Calculated properties

trigonal ordered Hf₀.₅Ti₁.₅C (P3̄m1); DFT (PBEsol); near-Fermi-level density of states (DOS, window half-width ≈ 0.4 eV): 0.829 states/eV per atom
orthorhombic Fe₅Co₆Ge (Immm), neutral Co-site vacancy (V_Co) (next to 7 Fe and 1 Ge), 24-site supercell; r2SCAN meta-GGA; mean outward displacement of first-shell atoms from the defect site: -0.071 Å; maximum atomic displacement in the host lattice: 0.104 Å
trigonal HfTaSe₃Te (P3m1), neutral antisite Ta on the Hf sublattice (Ta_Hf), 24-atom simulation cell, with respect to the elemental phases; BEEF-vdW (remark: doubtful: it includes the strain energy of another functional's geometry); energy of formation: 1.79 eV
monoclinic MgCrO₄ (C2/m), N substituting for O (N_O) (site 3 of 5), substituted fraction x = 1/32; MS0 (remark: doubtful: it includes the strain energy of another functional's geometry); substitution energy E_sub: 4.54 eV